First-principles data

An O atom (bonded to 2 Ga and 1 Zn at 1.84 to 1.94 Å) (the lower in coupling of 2 such) in amorphous oxide with a metal composition of In:Ga:Zn = 1:2:1 (defect-free, melt-quenched sample 4) was studied in HSE06 on r²SCAN geometries (remark: such values missed their lab check; a learned potential made the glass), where its ¹⁷O quadrupole coupling constant (C_Q) equals 3.29 MHz.
An O atom (bonded to 2 Ga and 1 Zn; 3.42 Å from the defect) at interstitial H (charge -1; as a hydroxyl; nearest metals Ga at 2.3 Å, Zn at 2.6 Å, In at 2.8 Å, In at 2.8 Å and Zn at 2.9 Å) in amorphous InGaZnO4 of low density (5.53 g/cm³) was studied in LAK on r²SCAN geometries (remark: such values missed their lab check; a learned potential made the glass; it may ionize in a larger cell; metals trap two of the electrons, and in HSE06 such forms are almost never as stable as charge +1; includes a lasting rearrangement of the glass; the sign means little, as η is near 1), where its ¹⁷O quadrupole coupling constant (C_Q) equals 2.49 MHz.